DFT results

Pb2TeO5 in C2/c by r2SCAN -> c_V(298 K) 0.260 J/g·K
HfVSi2O7 in C2 by r2SCAN+U -> c_V(298 K) 0.462 J/g·K
Ca3MoN4 in Pmn21 by r2SCAN -> c_V(298 K) 0.559 J/g·K
MgB4O7 in Cmcm by r2SCAN -> c_V(298 K) 0.814 J/g·K
Mg2NiWO6 in R3 by r2SCAN+U -> c_V(298 K) 0.478 J/g·K
YBO2Te in Cmc21 by r2SCAN -> c_V(298 K) 0.340 J/g·K
MgZrO3 in R-3 by r2SCAN -> c_V(298 K) 0.581 J/g·K
CuAl3As2Se2 in P-4m2 by r2SCAN -> c_V(298 K) 0.397 J/g·K
TaNbO2N2 in C2/m by r2SCAN -> c_V(298 K) 0.333 J/g·K
Mg(ClO3)2·2H2O in P21/c by r2SCAN+rVV10 -> c_V(298 K) 0.996 J/g·K
FeV2O6 in C2/m by r2SCAN+U -> c_V(298 K) 0.645 J/g·K
CsGaH4 in Pnma by r2SCAN -> c_V(298 K) 0.414 J/g·K